| Compound | Symmetry | System | Functional | Remark | Result |
|---|---|---|---|---|---|
| tetragonal FePt2Ni9 | P4/mmm | Ga on the Pt site, 1 out of 8 | r2SCAN | - | DOS within ~0.4 eV of EF 0.865 states/eV per atom; spin polarisation in the vicinity of the Fermi level -63.51 %; net spin magnetic moment per cell 41.16 Bohr magnetons; maximum atom-resolved spin moment 3.197 Bohr magnetons |
| orthorhombic Ba2Mg2SiGe | Pmc2_1 | - | r2SCAN | - | calculated VBM–CBM gap 0.3 eV |
| tetragonal PdAg8 | I4/mmm | (1 1 0) surface plane, 12.1 Å thick | r²SCAN+SOC | - | work function Φ 4.3 eV |
| rhombohedral ordered Cd0.25Hg0.75Te | R3m | (11-20) surface plane, 11.5 Å thick | r2SCAN | - | calculated Eg (direct) 0.822 eV |
| MnFe2F8 | I-42m | (110) surface, 10.0 Å film | WC | not the ground state; doubtful: the result may owe much to the strain of another method's geometry | net magnetization 1.3 μB per atom |
| monoclinic ordered Sn0.25Ge0.75O2 | C2/m | vanadium on the Ge site (site 2 of 2), 1 out of 9 | LDA | - | net spin magnetic moment per cell 1 Bohr magnetons; maximum atom-resolved spin moment 1.061 Bohr magnetons |
| gamma-MoC | P-6m2 | Ga substituting for Mo, 1 in 18 | r2SCAN | - | ΔE_sub 4.3 eV |
| CaAlSi | I41md | (100) surface, 8.4 Å film | LDA | doubtful: it includes the strain energy of another functional's geometry | surface energy γ 1.1 J/m^2 |
| rhombohedral PtCu6 | R-3 | (10-11) surface plane, 12.9 Å thick | r2SCAN | - | DOS within ~0.2 eV of EF 0.334 states/eV per atom |
| PdAu2 | R-3m | (10-11) surface, 13.5 Å film | PET-OMAD-S (machine-learned potential) | - | surface energy γ 1.5 J/m^2 |
| hexagonal ZnTe | P6_422 | Pt on the Zn site, 1 out of 12 | PBEsol | doubtful | ΔE_sub 1.0 eV |
| tetragonal FeNi6 | I4/mmm | Li on the Ni site (site 3 of 3), 16.7% Li-doped | BLYP | - | DOS within ~0.4 eV of EF 1.137 states/eV per atom; spin polarisation in the vicinity of the Fermi level -49.79 %; net spin magnetic moment per cell 5.186 Bohr magnetons; maximum atom-resolved spin moment 2.531 Bohr magnetons |
| monoclinic YBiO3 | C2/c | Sn on the Bi site, 1 out of 8 | LDA | - | net spin magnetic moment per cell 1 Bohr magnetons; maximum atom-resolved spin moment 0.398 Bohr magnetons |
| orthorhombic Ge5Si2C | Cmm2 | neutral native Ge interstitial, 32-atom supercell | r²SCAN+SOC | - | DOS within ~0.4 eV of EF 0.212 states/eV per atom |
| trigonal Y3NiSn5 | P31m | Al on the Sn site (9-fold site), 1 out of 15 | HSE06 | - | DOS within ~0.4 eV of EF 0.449 states/eV per atom |
| trigonal TiWCo8Al2 | P3m1 | neutral vacancy on the Co sublattice (site 1 of 4), 36-atom supercell | r2SCAN | - | maximum atomic displacement in the host lattice 0.208 Å |
| tetragonal CaZrP | P4/nmm | (1 0 0) surface plane, 10.3 Å thick | r2SCAN | - | surface energy γ 1.3 J/m^2 |
| La3CSb | P63/mmc | (10-10) surface, 18.1 Å film | r2SCAN | - | DOS within ~0.2 eV of EF 1.021 states/eV per atom |
| La6BiSe5 | C2/m | Te substituting for Se (site 1 of 3), 1 in 15 | HSE06 | - | DOS within ~0.4 eV of EF 0.458 states/eV per atom |
| hexagonal Zn2WMoN4 | P-6m2 | - | r2SCAN | - | enthalpy of formation -0.4 eV atom⁻¹ |
| monoclinic MgCd3Zn2O6 | Cm | Hg on the Cd site (site 1 of 3), 1 out of 6 | HSE06 | - | calculated widest band gap in the vicinity of the Fermi level 1.623 eV; calculated HOMO-LUMO energy gap ΔEHL 1.623 eV |
| orthorhombic Ti4Ru2Fe4Ir2ZnGa3 | Fmm2 | - | PBEsol | - | crystal density 10.22 g cm⁻³; nearest-neighbor distance averaged over all atoms 2.552 Å; cell parameter a 8.374 Å; cell parameter along the b axis 8.375 Å; c lattice constant 11.83 Å; average distance from Ga to its 8 nearest neighbors 2.561 Å |
| tetragonal Cu2TlInS4 | I-4 | Sn on the Tl site, 1 out of 4 | PBEsol+D3(BJ) | doubtful: it includes the strain energy of another functional's geometry | ΔE_sub -0.1 eV |
| hexagonal ordered Zr0.5Ti0.5B2 | P6/mmm | (11-20) surface plane, 9.3 Å thick | BLYP | doubtful: it includes the strain energy of another functional's geometry | surface energy γ 2.9 J/m^2 |
| tetragonal Ti4CuBi2 | I4/mcm | (1 0 0) surface plane, 10.5 Å thick | HISS | - | work function Φ 4.4 eV |
| monoclinic AlIn2N2Sb | Cm | - | PBEsol | - | bulk modulus 95 GPa |
| orthorhombic Hf2SnGeO8 | Cmm2 | neutral Ge-on-Sn antisite defect, 48-atom supercell, referenced to the pure elements | r2SCAN | - | formation energy E_f 0.6 eV |
| monoclinic Ga7As3Sb4 | Cm | Pb on the Ga site (site 5 of 7), 1 out of 21 | PET-MAD-S 1.6 (machine-learned potential) | - | ΔE_sub 1.4 eV |
| monoclinic La6Ru2Zn | C2/m | (0 1 0) surface plane, 5.2 Å thick | PBEsol | - | surface energy γ 0.7 J/m^2 |
| monoclinic LaAgSeTe | P2_1/c | Co on the Ag site, 25% Co-doped | PBEsol | - | net spin magnetic moment per cell 2 Bohr magnetons; maximum atom-resolved spin moment 1.613 Bohr magnetons |
| Zr4Ti4Cu3Ag | I4mm | - | r2SCAN | - | enthalpy of formation 0.0 eV atom⁻¹ |
| orthorhombic Ti2Si3 | Fmmm | As on the Si site (site 1 of 2), 1 out of 18 | r²SCAN+SOC | - | DOS within ~0.4 eV of EF 0.357 states/eV per atom |